Computed values

| crystal | symmetry | case | experiment | method | remark | result |
|---|---|---|---|---|---|---|
| Mg3PH3 | Pm-3m | - | - | PET-OMat-S (machine-learned potential) | - | Hill-averaged shear modulus GH 37.55 GPa; E_Hill 91.05 GPa; elastic stiffness c11 111.5 GPa; elastic stiffness c12 23.42 GPa; elastic stiffness c44 33.75 GPa |
| Fe2Mn | P-3m1 | - | - | PET-OMat-S (machine-learned potential) | not the ground state | Hill-averaged shear modulus GH 56.24 GPa; E_Hill 131.9 GPa; elastic stiffness c11 195.9 GPa; elastic stiffness c12 29.93 GPa; elastic stiffness c13 -20.44 GPa; elastic stiffness c33 235.5 GPa |
| wurtzite InP | P6_3mc | - | InP (zincblende, F-43m): shear modulus 36.5 GPa (isotropic polycrystal average), Young's modulus 93.8 GPa (isotropic polycrystal average) | DFT-LDA | - | Hill-averaged shear modulus GH 33.39 GPa; E_Hill 86.52 GPa; elastic stiffness c11 118.7 GPa; elastic stiffness c12 51.83 GPa; elastic stiffness c13 39.03 GPa |
| AlScYN3 | P3m1 | - | - | DFT (PBE) | - | Hill-averaged shear modulus GH 112.1 GPa; E_Hill 281.1 GPa; elastic stiffness c11 350.8 GPa; elastic stiffness c12 125.5 GPa; elastic stiffness c13 86.70 GPa |
| Zn3CdSe2Te2 | Pm | - | - | PET-OMAD-S (machine-learned potential) | - | Hill-averaged shear modulus GH 21.42 GPa; E_Hill 56.44 GPa |
| Al4AuMn | I422 | - | - | SevenNet-0 (machine-learned potential) | doubtful: it relaxed to a cell whose proportions differ from the given one's by over 8% | Hill-averaged shear modulus GH 22.64 GPa; E_Hill 63.12 GPa; elastic stiffness c11 120.6 GPa; elastic stiffness c12 93.83 GPa; elastic stiffness c13 74.44 GPa; elastic stiffness c33 168.3 GPa |
| ordered Mg0.4Zn0.6O | R3m | - | - | MACE-MPA-0 (machine-learned potential) | - | Hill-averaged shear modulus GH 44.73 GPa; E_Hill 119.8 GPa; elastic stiffness c11 204.2 GPa; elastic stiffness c12 94.10 GPa; elastic stiffness c13 76.74 GPa; elastic stiffness c33 209.5 GPa |
| CsCl-type AgLi | - | - | - | MACE-MPA-0 (machine-learned potential) | - | Hill-averaged shear modulus GH 15.35 GPa; E_Hill 40.78 GPa; elastic stiffness c11 45.86 GPa; elastic stiffness c12 36.44 GPa; elastic stiffness c44 31.95 GPa; Voigt-Reuss-Hill Poisson ratio ν_VRH 0.328 |
| CuPt-ordered In0.5Ga0.5Sb | R3m | - | - | MACE-MPA-0+D3(BJ) (machine-learned potential) | - | Hill-averaged shear modulus GH 20.44 GPa; E_Hill 53.73 GPa; energy difference ΔE with respect to the P3m1 phase 4.34 meV atom⁻¹; Voigt-Reuss-Hill Poisson ratio ν_VRH 0.314; empirical-model Hv 3.086 GPa; longitudinal acoustic velocity (polycrystalline average) 3.670 km s⁻¹ |
| Mg3GeO4 | Cmmm | - | - | DFT (PBE) | - | Hill-averaged shear modulus GH 78.07 GPa; E_Hill 197.2 GPa |
| GaScYN3 | P3m1 | - | - | MACE-MPA-0 (machine-learned potential) | - | Hill-averaged shear modulus GH 77.56 GPa; E_Hill 202.1 GPa; elastic stiffness c11 306.9 GPa; elastic stiffness c12 122.7 GPa; elastic stiffness c13 85.04 GPa; elastic stiffness c33 339.7 GPa |
| Al3Ti2C4 | P6_3/mmc | - | - | MACE-MPA-0 (machine-learned potential) | - | Hill-averaged shear modulus GH 127.3 GPa; E_Hill 319.8 GPa; elastic stiffness c11 427.4 GPa; elastic stiffness c12 182.5 GPa; elastic stiffness c13 118.8 GPa; elastic stiffness c33 314.2 GPa |
| Zn2HgS3 | P3m1 | - | - | MACE-MPA-0 (machine-learned potential) | - | Hill-averaged shear modulus GH 23.01 GPa; E_Hill 61.19 GPa; elastic stiffness c11 93.35 GPa; elastic stiffness c12 39.84 GPa; elastic stiffness c13 39.35 GPa; elastic stiffness c33 119.0 GPa |
| NbHfSi2 | Pmmm | - | - | PET-OMat-S (machine-learned potential) | - | Hill-averaged shear modulus GH 58.84 GPa; E_Hill 155.1 GPa; Voigt-Reuss-Hill Poisson ratio ν_VRH 0.318; longitudinal acoustic velocity (polycrystalline average) 5.220 km s⁻¹; transverse acoustic velocity vT in polycrystalline form 2.695 km s⁻¹; Debye temperature from elastic constants 350.8 K |
| Ir2CoSi6 | I4/mmm | - | - | PET-OMat-S (machine-learned potential) | - | Hill-averaged shear modulus GH 37.13 GPa; E_Hill 103.5 GPa; elastic stiffness c11 221.2 GPa; elastic stiffness c12 98.91 GPa; elastic stiffness c13 159.7 GPa; elastic stiffness c33 215.2 GPa |
| BiSbSe3 | R3m | - | - | PET-OMAD-S+D3(BJ) (machine-learned potential) | - | Hill-averaged shear modulus GH 24.97 GPa; E_Hill 64.10 GPa; elastic stiffness c11 81.50 GPa; elastic stiffness c12 27.22 GPa; elastic stiffness c13 39.30 GPa; elastic stiffness c33 69.98 GPa |
| InB4P5 | Cm | - | - | PET-OMAD-S (machine-learned potential) | - | Hill-averaged shear modulus GH 92.94 GPa; E_Hill 226.1 GPa; Voigt-Reuss-Hill Poisson ratio ν_VRH 0.216; empirical-model Hv 14.03 GPa; longitudinal acoustic velocity (polycrystalline average) 8.193 km s⁻¹; transverse acoustic velocity vT in polycrystalline form 4.929 km s⁻¹ |
| SrCaSn2O6 | Fm-3m | - | - | DFT (PBEsol) | - | Hill-averaged shear modulus GH 91.77 GPa; E_Hill 231.2 GPa; elastic stiffness c11 316.2 GPa; elastic stiffness c12 82.20 GPa; elastic stiffness c44 77.96 GPa |
| Rb2S | Fm-3m | in the unit cell of K2S | - | DFT (PBE) | - | Hill-averaged shear modulus GH 7.87 GPa; E_Hill 21.63 GPa; elastic stiffness c11 41.88 GPa; elastic stiffness c12 22.03 GPa; elastic stiffness c44 6.73 GPa |
| Sn2TiSiO8 | Cmm2 | - | - | MACE-MPA-0 (machine-learned potential) | - | Hill-averaged shear modulus GH 111.8 GPa; E_Hill 282.6 GPa; Voigt-Reuss-Hill Poisson ratio ν_VRH 0.264; longitudinal acoustic velocity (polycrystalline average) 7.859 km s⁻¹; transverse acoustic velocity vT in polycrystalline form 4.448 km s⁻¹; Debye temperature from elastic constants 666.1 K |
| ordered AlP0.5As0.5 | R3m | - | - | PET-OMat-S (machine-learned potential) | - | Hill-averaged shear modulus GH 42.78 GPa; E_Hill 107.5 GPa; energy difference ΔE with respect to the Cm phase 2.21 meV atom⁻¹; Voigt-Reuss-Hill Poisson ratio ν_VRH 0.257; empirical-model Hv 6.460 GPa; longitudinal acoustic velocity (polycrystalline average) 6.609 km s⁻¹ |
| V2TaC2Si | P3m1 | - | - | PET-OMat-S (machine-learned potential) | - | Hill-averaged shear modulus GH 134.6 GPa; E_Hill 335.2 GPa; elastic stiffness c11 368.0 GPa; elastic stiffness c12 122.1 GPa; elastic stiffness c13 156.8 GPa; elastic stiffness c33 369.3 GPa |
| AlNi2W | Fm-3m | in the unit cell of TiNi2Al | - | PET-OMat-S (machine-learned potential) | - | Hill-averaged shear modulus GH 44.74 GPa; E_Hill 125.7 GPa; elastic stiffness c11 236.4 GPa; elastic stiffness c12 210.3 GPa; elastic stiffness c44 95.32 GPa; Voigt-Reuss-Hill Poisson ratio ν_VRH 0.404 |
| rock-salt PbTe | Fm-3m | - | shear modulus 21.1 GPa (300 K, from measured sound speeds, ultrasonic pulse-echo), Young's modulus 56.9 GPa, Poisson's ratio 0.28 (300 K, ultrasonic pulse-echo), longitudinal speed of sound 2910 m/s (rock-salt, ultrasonic), transverse speed of sound 1610 m/s (300 K, ultrasonic pulse-echo) | DFT (PBEsol) | - | Hill-averaged shear modulus GH 27.23 GPa; E_Hill 67.94 GPa; Voigt-Reuss-Hill Poisson ratio ν_VRH 0.247; longitudinal acoustic velocity (polycrystalline average) 3.124 km s⁻¹; transverse acoustic velocity vT in polycrystalline form 1.810 km s⁻¹ |